- H-terminated Ge(100)-(2×1) (one H per dimer atom), etch step (*Ge)2(*GeH)Ge• + CHF3(g) → (*Ge)2(*GeH)GeF + CHF2(g) (the dangling bond taking F from CHF3), in-plane cell area of 1.28 nm²: HSE06-D3(BJ)//r²SCAN+rVV10 (remark: its k-points omit Γ, so the gap may be too wide) calculated HOMO–LUMO gap of the thin slab before the step, including surface states 1.09 eV, highest occupied level of the slab relative to the vacuum level before reaction -5.11 eV, pre-reaction lowest unoccupied energy level of the slab with respect to vacuum -4.02 eV, calculated E$_g$ of the thin slab at the TS, surface states included 0.94 eV, calculated E$_g$ (thin slab with surface states, after the step, any gaseous product desorbed) 1.75 eV, vacuum-referenced energy of the slab's highest occupied state after reaction and desorption of any volatile product -5.42 eV
- Si(110), with one H on each top Si atom, etch step (*Si)Si(OH)3 + H2O(g) + NH3(g) → *SiH + NH3(g) + Si(OH)4(g) (H2O breaking the last Si-Si back bond, with NH3 as the proton's relay; once the site has reacted with 2 H2O), 1.25 nm² cell: r²SCAN+rVV10 (remark: its k-points omit Γ, so the gap may be too wide) calculated HOMO–LUMO gap of the thin slab before the step, including surface states 2.07 eV
- amorphous SiO$_2$ with 4.1 × 10¹⁴ OH groups/cm², reaction O-H* + SiMe2Cl2 → O-SiMe2Cl* + HCl (first ligand exchange), simulation cell of area 1.45 nm²: r²SCAN+rVV10 (remark: one patch of a glass that a learned potential made) calculated HOMO–LUMO gap of the thin slab before reaction (including surface states) 6.20 eV, calculated thin-slab E$_g$ at the TS including surface states 5.05 eV, calculated post-reaction bandgap of the thin slab with surface states included and any volatile product desorbed 6.00 eV
- H:Si(110) surface, neutral Ga atom on Si's site, simulation cell of area 1.25 nm²: HSE06-D3(BJ)//r²SCAN+rVV10 (remark: its electronic state is in doubt; its k-points omit Γ, so the gap may be too wide) calculated slab gap with surface states, Ga in the topmost atomic layer 0.14 eV, highest occupied level of the slab with Ga in the top atomic layer, relative to vacuum -5.56 eV, LUMO level of the slab with Ga in atomic layer 1 (vacuum level = 0) -5.42 eV, calculated E$_g$,slab with Ga in the second atomic layer, surface states included 0.14 eV, E$_{HOMO}$ (vs. vacuum), Ga in the first subsurface atomic layer -5.39 eV, E$_{LUMO}$ of the slab with Ga in the second atomic layer, referenced to the vacuum level -5.24 eV
- Si0.5Ge0.5(100)-(2×1), with one Cl on each dimer atom, etch step (*Ge)(*Si)GeCl2 + H(g) → (*Si)GeHCl2 + *Ge• (H• breaking the Ge-Ge back bond; once the site has reacted with 1 Cl2), at a site with one Ge that starts bonded to Cl at 2.18, Cl at 2.27, Si at 2.44 and Ge at 2.52 Å, whose 2.52 Å bond breaks, 1.22 nm² cell: HSE06-D3(BJ)//r²SCAN+rVV10 (remark: includes the strain of a crowded layer; its k-points omit Γ, so the gap may be too wide; one random arrangement of the alloy; other bonds change too) calculated HOMO–LUMO gap of the thin slab with the reaction products adsorbed, including surface states 1.04 eV
- bare GaN(10-10), reaction SiH3(NiPr2) → SiH3* + NiPr2* (dissociative adsorption), 0.99 nm² cell: HSE06-D3(BJ)//r²SCAN+rVV10 calculated HOMO–LUMO gap of the thin slab before reaction (including surface states) 2.82 eV, highest occupied level of the slab relative to the vacuum level before the reaction -6.30 eV, lowest unoccupied energy level of the starting slab with respect to vacuum -3.49 eV
- amorphous Si$_3$N$_4$ with surface concentrations [F] = 4.3 nm⁻² and [NH] = 4.3 nm⁻², etch step (*N)3SiF + Cl(g) → (*N)2SiClF + *N• (Cl• breaking the Si-N back bond, from the Si side), initial-state d(Si–F) = 1.58 Å, d(Si–N) = 1.73, 1.77, 1.80 Å, broken bond 1.80 Å, 1.16 nm² surface cell: r²SCAN+rVV10 (remark: its edge-sharing tetrahedra may be unusually reactive; one patch of a glass that a learned potential made; one site of one small amorphous model; the surface is metastable, as it has a lower form) calculated HOMO–LUMO gap of the thin slab with the reaction products adsorbed, including surface states 0.99 eV
- hydroxylated HfO$_2$($\bar{1}$11) of the monoclinic phase, with 2.3 terminal and 2.3 bridging OH groups per nm², reaction O-H* + SiI4 → O-SiI3* + HI (first ligand exchange), simulation cell of area 1.31 nm²: r²SCAN+rVV10 (remark: the reference surface relaxed to a lower form; the surface rearranged as it relaxed) calculated HOMO–LUMO gap of the thin slab before reaction (including surface states) 4.80 eV, calculated post-reaction bandgap of the thin slab with surface states included and any volatile product desorbed 3.85 eV
- clean (10$\bar{1}$0) surface of AlN, reaction NH2N(CH3)2(g) → NH2* + N(CH3)2* (dissociative adsorption; NH2 goes to the N atom and N(CH3)2 to the Al atom) at two top atoms that face each other across a trough (bare Al and bare N), simulation cell of area 1.23 nm²: HSE06-D3(BJ)//r²SCAN+rVV10 (remark: its k-points omit Γ, so the gap may be too wide) calculated HOMO–LUMO gap of the thin slab before reaction (including surface states) 4.17 eV, highest occupied level of the slab relative to the vacuum level before the reaction -6.33 eV, lowest unoccupied energy level of the starting slab with respect to vacuum -2.16 eV, calculated thin-slab E$_g$ at the TS including surface states 3.03 eV, calculated HOMO–LUMO gap of the thin slab with adsorbed reaction products (including surface states) 3.07 eV
- fluorinated wurtzite ZnO(0001) with 5.6 F per nm² in bridging sites, etch step *ZnF2 + *O + HF(g) + HF(g) → *ZnF2-F + *O-H + HF(g), where F is shared with Zn and Zn (HF splitting its H-F bond over ZnF2 and O, with a second HF as the proton's relay), in-plane cell area of 1.08 nm²: HSE06-D3(BJ)//r²SCAN+rVV10 (remark: the polar slab has an unscreened field) calculated HOMO–LUMO gap of the thin slab before the step, including surface states 2.91 eV, highest occupied level of the slab relative to the vacuum level before reaction -7.64 eV, pre-reaction lowest unoccupied energy level of the slab with respect to vacuum -4.73 eV
- fluorinated bixbyite Y2O3(111), with 3.1 bridging F per nm², etch step *YF2 + HF(g) → *YF2-F + H (on 1 O) (HF splitting its H-F bond), 1.94 nm² cell: r²SCAN+rVV10 calculated HOMO–LUMO gap of the thin slab before the step, including surface states 4.25 eV
- clean GaAs(110) surface, etch step NF3(g) → F (on 1 Ga) + NF2 (on 1 As) (NF3 breaking its N-F bond), in-plane cell area of 1.35 nm²: HSE06-D3(BJ)//r²SCAN+rVV10 (remark: its k-points omit Γ, so the gap may be too wide) calculated HOMO–LUMO gap of the thin slab before the step, including surface states 2.03 eV, highest occupied level of the slab relative to the vacuum level before reaction -5.70 eV, pre-reaction lowest unoccupied energy level of the slab with respect to vacuum -3.67 eV, calculated E$_g$ of the thin slab at the TS, surface states included 1.78 eV, calculated HOMO–LUMO gap of the thin slab with the reaction products adsorbed, including surface states 2.01 eV
- diamond(100)-(2×1) with 1 H per dimer carbon (2 per dimer), etch step (*C)2(*CH)CH + HF(g) → (*C)2(*CH)CF + H2(g) (HF replacing H), in-plane cell area of 1.01 nm²: HSE06-D3(BJ)//r²SCAN+rVV10 (remark: its k-points omit Γ, so the gap may be too wide) calculated HOMO–LUMO gap of the thin slab before the step, including surface states 4.62 eV, highest occupied level of the slab relative to the vacuum level before reaction -5.11 eV, pre-reaction lowest unoccupied energy level of the slab with respect to vacuum -0.49 eV, calculated E$_g$ of the thin slab at the TS, surface states included 2.90 eV, calculated E$_g$ (thin slab with surface states, after the step, any gaseous product desorbed) 4.62 eV, vacuum-referenced energy of the slab's highest occupied state after reaction and desorption of any volatile product -5.44 eV
- H:Si(001)-2×1, neutral In atom on Si's site, simulation cell of area 2.36 nm²: HSE06-D3(BJ)//r²SCAN+rVV10 (remark: its electronic state is in doubt; its k-points omit Γ, so the gap may be too wide) calculated gap of the thin slab with its surface states (with In in the third atomic layer (between the dimer rows)) 0.39 eV, highest occupied level of the slab (with In in the third atomic layer (between the dimer rows), relative to vacuum) -5.30 eV, lowest unoccupied level of the slab (with In in the third atomic layer (between the dimer rows), relative to vacuum) -4.90 eV, calculated gap of the thin slab with its surface states (with In in the third atomic layer (under a dimer row)) 0.45 eV, highest occupied level of the slab (with In in the third atomic layer (under a dimer row), relative to vacuum) -5.32 eV, lowest unoccupied level of the slab (with In in the third atomic layer (under a dimer row), relative to vacuum) -4.87 eV
- pristine (110) facet of rutile-phase SnO$_2$, etch step ClF3(g) → ClF2 (on 1 O) + F (on 1 Sn) (ClF3 breaking its Cl-F bond), in-plane cell area of 1.29 nm²: r²SCAN+rVV10 (remark: sensitive to the slab's thickness) calculated HOMO–LUMO gap of the thin slab before the step, including surface states 1.39 eV, calculated HOMO–LUMO gap of the thin slab with the reaction products adsorbed, including surface states 1.43 eV
- amorphous InGaZnO$_4$ with 6.9 × 10¹⁴ OH groups/cm², reaction O-H* + Si2H6 → O-SiH3* + SiH4 (first ligand exchange), simulation cell of area 1.16 nm²: r²SCAN+rVV10 (remark: one patch of a glass that a learned potential made) calculated post-reaction bandgap of the thin slab with surface states included and any volatile product desorbed 1.81 eV
- bare a-Al$_2$O$_3$, etch step Cl2(g) → Cl (on 1 Al) + Cl (on 1 O), with the surface's Al-O formed (Cl2 breaking its Cl-Cl bond), in-plane cell area of 1.11 nm²: HSE06-D3(BJ)//r²SCAN+rVV10 (remark: one patch of a glass that a learned potential made) calculated HOMO–LUMO gap of the thin slab before the step, including surface states 5.36 eV, highest occupied level of the slab relative to the vacuum level before reaction -8.05 eV, pre-reaction lowest unoccupied energy level of the slab with respect to vacuum -2.69 eV, calculated E$_g$ of the thin slab at the TS, surface states included 2.82 eV, calculated HOMO–LUMO gap of the thin slab with the reaction products adsorbed, including surface states 3.30 eV
- bare monoclinic ZrO2(001), etch step *ZrBr2 + HBr(g) → *ZrBr2-Br + H (on 1 O), where Br is shared with Zr (HBr splitting its H-Br bond; once the site has reacted with 2 HBr), 1.07 nm² cell: HSE06-D3(BJ)//r²SCAN+rVV10 (remark: the surface is metastable, as it has a lower form) calculated HOMO–LUMO gap of the thin slab before the step, including surface states 4.12 eV, highest occupied level of the slab relative to the vacuum level before reaction -7.47 eV, pre-reaction lowest unoccupied energy level of the slab with respect to vacuum -3.36 eV